Within r2SCAN meta-GGA, GaB<sub>2</sub>P<sub>3</sub> (#156) (remark: doubtful: the gap is so narrow that the bands may be inverted) is found to have a m<sub>e</sub>* of 0.34 m0.

Within SevenNet-l3i5 (machine-learned potential), Ga<sub>4</sub>PAs<sub>2</sub>Sb (#160) is found to have a formation energy of -0.28 eV/atom.

Within DFT (PBEsol), hexagonal diamond Si (P63/mmc) (+0.8% uniaxial strain along [0001]) is found to have a m<sub>e</sub>* of 0.27 m0. Experiment gives unstrained Si (phase not stated) an electron mass of 0.19 m_e (smallest effective mass).

Within MACE-MPA-0 (machine-learned potential), TiVCo<sub>2</sub>Si<sub>2</sub> (#11) (-2% (001) biaxial strain) is found to have a volume of 12.4 Å3/atom.